First-principles data

formula & symmetry & case & theory & remark & result \\
\hline
VTa8 & I4/mmm & - & PET-OMat-S (machine-learned potential) & - & polycrystalline shear modulus in the Voigt-Reuss-Hill approximation 35.67 GPa; VRH Young's modulus 100.6 GPa; c11 233.5 GPa; c12 162.7 GPa; c13 162.1 GPa; c33 234.8 GPa \\
PtSe2 & P21/c & - & r²SCAN+rVV10 & - & polycrystalline shear modulus in the Voigt-Reuss-Hill approximation 23.15 GPa; VRH Young's modulus 59.14 GPa; Poisson's ratio (Voigt–Reuss–Hill average) 0.278 \\
RbKAuP & P21/m & - & SevenNet-l3i5 (machine-learned potential) & - & polycrystalline shear modulus in the Voigt-Reuss-Hill approximation 7.27 GPa; VRH Young's modulus 19.13 GPa; Poisson's ratio (Voigt–Reuss–Hill average) 0.316; polycrystalline P-wave velocity 2.393 km s⁻¹; transverse sound velocity vt of the polycrystalline aggregate 1.240 km s⁻¹; θD^el 131.6 K \\
Ti5Si & Cmmm & - & MACE-MPA-0 (machine-learned potential) & - & polycrystalline shear modulus in the Voigt-Reuss-Hill approximation 28.03 GPa; VRH Young's modulus 78.21 GPa; Poisson's ratio (Voigt–Reuss–Hill average) 0.395; polycrystalline P-wave velocity 5.928 km s⁻¹; transverse sound velocity vt of the polycrystalline aggregate 2.469 km s⁻¹; θD^el 329.3 K \\
V6NiGa & Pm-3 & - & SevenNet-0 (machine-learned potential) & - & polycrystalline shear modulus in the Voigt-Reuss-Hill approximation 44.45 GPa; VRH Young's modulus 122.3 GPa; c11 223.2 GPa; c12 134.9 GPa; c44 44.67 GPa; Poisson's ratio (Voigt–Reuss–Hill average) 0.376 \\
AlTi4W5 & P4/mmm & - & SevenNet-0 (machine-learned potential) & doubtful: it relaxed to a cell whose proportions differ from the given one's by over 8% & polycrystalline shear modulus in the Voigt-Reuss-Hill approximation 45.13 GPa; VRH Young's modulus 125.9 GPa; c11 259.9 GPa; c12 169.0 GPa; c13 168.7 GPa; c33 256.7 GPa \\
LaY5Bi6 & C2/m & - & PET-MAD-S 1.6 (machine-learned potential) & - & polycrystalline shear modulus in the Voigt-Reuss-Hill approximation 24.17 GPa; VRH Young's modulus 62.57 GPa; Poisson's ratio (Voigt–Reuss–Hill average) 0.294; polycrystalline P-wave velocity 3.253 km s⁻¹; transverse sound velocity vt of the polycrystalline aggregate 1.756 km s⁻¹; θD^el 183.0 K \\
CaWMnP2 & I-4m2 & - & PET-OMat-S (machine-learned potential) & doubtful: it relaxed to a cell whose proportions differ from the given one's by over 8% & polycrystalline shear modulus in the Voigt-Reuss-Hill approximation 23.84 GPa; VRH Young's modulus 63.73 GPa; c11 105.8 GPa; c12 88.87 GPa; c13 56.12 GPa; c33 55.67 GPa \\
Mn2Fe3Ge & P63/mmc & - & PET-OMat-S (machine-learned potential) & - & polycrystalline shear modulus in the Voigt-Reuss-Hill approximation 44.55 GPa; VRH Young's modulus 123.8 GPa; c11 250.1 GPa; c12 138.7 GPa; c13 150.8 GPa; c33 318.8 GPa \\
CaTlInPbCl6 & R3 & - & PET-OMat-S (machine-learned potential) & - & polycrystalline shear modulus in the Voigt-Reuss-Hill approximation 6.92 GPa; VRH Young's modulus 18.75 GPa; c11 33.45 GPa; c12 21.52 GPa; c13 16.00 GPa; c33 24.62 GPa \\
Ta11Mo & Cmmm & - & EAM (force field) & - & polycrystalline shear modulus in the Voigt-Reuss-Hill approximation 70.97 GPa; VRH Young's modulus 190.1 GPa; Poisson's ratio (Voigt–Reuss–Hill average) 0.339; polycrystalline P-wave velocity 4.238 km s⁻¹; transverse sound velocity vt of the polycrystalline aggregate 2.090 km s⁻¹; θD^el 267.7 K \\
CsK3S2 & I-42d & - & MACE-MPA-0 (machine-learned potential) & - & polycrystalline shear modulus in the Voigt-Reuss-Hill approximation 7.98 GPa; VRH Young's modulus 20.58 GPa; highest zone-center phonon frequency of the computed cell 176.6 cm⁻¹; total-energy difference E − E(ordered P-4m2) -3.641 meV per atom; Poisson's ratio (Voigt–Reuss–Hill average) 0.289; polycrystalline P-wave velocity 3.430 km s⁻¹ \\
LiAgPb2Te2F2 & P-4m2 & - & PBEsol & - & polycrystalline shear modulus in the Voigt-Reuss-Hill approximation 20.36 GPa; VRH Young's modulus 54.21 GPa; c11 88.19 GPa; c12 40.43 GPa; c13 43.12 GPa \\
Hf8NiCo3 & P4/mmm & - & PET-OMat-S (machine-learned potential) & - & polycrystalline shear modulus in the Voigt-Reuss-Hill approximation 45.71 GPa; VRH Young's modulus 122.4 GPa; c11 214.7 GPa; c12 84.25 GPa; c13 99.70 GPa; c33 151.4 GPa \\
NaLa2TlSe3S & C2/m & ordered C2/m structure with 50% unlike-atom pairs & PET-MAD-S 1.6 (machine-learned potential) & - & polycrystalline shear modulus in the Voigt-Reuss-Hill approximation 19.83 GPa; VRH Young's modulus 50.27 GPa; highest zone-center phonon frequency of the computed cell 210.1 cm⁻¹; total-energy difference E − E(ordered Pm) 7.658 meV per atom; Poisson's ratio (Voigt–Reuss–Hill average) 0.267; polycrystalline P-wave velocity 3.418 km s⁻¹ \\
Cs2NaAgF6 & Fm-3m & - & SevenNet-0 (machine-learned potential) & - & polycrystalline shear modulus in the Voigt-Reuss-Hill approximation 14.71 GPa; VRH Young's modulus 37.62 GPa; c11 45.52 GPa; c12 19.68 GPa; c44 16.04 GPa; Poisson's ratio (Voigt–Reuss–Hill average) 0.278 \\
SrGa2 & P6/mmm & - & PET-OMAD-S (machine-learned potential) & - & polycrystalline shear modulus in the Voigt-Reuss-Hill approximation 27.08 GPa; VRH Young's modulus 66.21 GPa; c11 96.20 GPa; c12 25.75 GPa; c13 22.67 GPa; c33 46.12 GPa \\
Sr2BiAsO2Te3 & Cm & - & SevenNet-l3i5 (machine-learned potential) & - & polycrystalline shear modulus in the Voigt-Reuss-Hill approximation 14.50 GPa; VRH Young's modulus 35.94 GPa; Poisson's ratio (Voigt–Reuss–Hill average) 0.239; polycrystalline P-wave velocity 2.695 km s⁻¹; transverse sound velocity vt of the polycrystalline aggregate 1.577 km s⁻¹; θD^el 172.2 K \\
MoOs3 & Pmmn & - & MACE-MPA-0 (machine-learned potential) & - & polycrystalline shear modulus in the Voigt-Reuss-Hill approximation 218.5 GPa; VRH Young's modulus 544.1 GPa; Poisson's ratio (Voigt–Reuss–Hill average) 0.245; polycrystalline P-wave velocity 5.875 km s⁻¹; transverse sound velocity vt of the polycrystalline aggregate 3.414 km s⁻¹; θD^el 459.7 K \\
KBiSn2O6 & R3 & - & PBEsol & - & polycrystalline shear modulus in the Voigt-Reuss-Hill approximation 65.34 GPa; VRH Young's modulus 166.9 GPa; c11 232.6 GPa; c12 111.3 GPa; c13 67.66 GPa \\
Cd4ZnS4Te & Imm2 & - & PBEsol & - & polycrystalline shear modulus in the Voigt-Reuss-Hill approximation 17.57 GPa; VRH Young's modulus 47.96 GPa; Poisson's ratio (Voigt–Reuss–Hill average) 0.365; polycrystalline P-wave velocity 4.040 km s⁻¹; transverse sound velocity vt of the polycrystalline aggregate 1.862 km s⁻¹ \\
Pb2ZnNSb & P21/m & - & SevenNet-0 (machine-learned potential) & - & polycrystalline shear modulus in the Voigt-Reuss-Hill approximation 4.96 GPa; VRH Young's modulus 13.98 GPa; Poisson's ratio (Voigt–Reuss–Hill average) 0.409; polycrystalline P-wave velocity 2.038 km s⁻¹; transverse sound velocity vt of the polycrystalline aggregate 0.799 km s⁻¹; θD^el 90.66 K \\
BaCdGeS4 & P21/m & - & PET-OMAD-S (machine-learned potential) & - & polycrystalline shear modulus in the Voigt-Reuss-Hill approximation 14.26 GPa; VRH Young's modulus 37.04 GPa; Poisson's ratio (Voigt–Reuss–Hill average) 0.299; polycrystalline P-wave velocity 3.371 km s⁻¹; transverse sound velocity vt of the polycrystalline aggregate 1.806 km s⁻¹; θD^el 206.9 K \\
InAlPSb & P3m1 & - & r2SCAN & - & polycrystalline shear modulus in the Voigt-Reuss-Hill approximation 32.30 GPa; VRH Young's modulus 82.33 GPa; c11 108.2 GPa; c12 41.42 GPa; c13 29.38 GPa \\